Calculated properties

Task: estimate the DFT-LDA result for cation-codoped polar orthorhombic ZrO₂ containing Y (3.12% of cation sites) and Ta (3.12% of cation sites) (zero pressure, one Zr₃₀YTaO₆₄ SQS).
Answer: ⟨ε^S⟩, static relative permittivity 24.7, κ along the long axis a (static, fixed strain) 21.4, constant-strain static dielectric constant, b-axis component 27.0 and static k value along the polar c axis at fixed strain 25.6

Task: estimate the DFT-LDA result for In/Ta co-doped tetragonal ZrO₂ (P42/nmc) with 12.5% In and 12.5% Ta on the cation sites (zero pressure, one Zr₂₄In₄Ta₄O₆₄ SQS) (remark: the same calculation in r2SCAN+rVV10 missed its lab check).
Answer: ⟨ε^S⟩, static relative permittivity 50.9, minimum principal value of the static relative permittivity tensor at fixed strain 20.0, middle eigenvalue of the static dielectric tensor at fixed strain 52.7 and largest principal static dielectric constant at fixed strain 79.9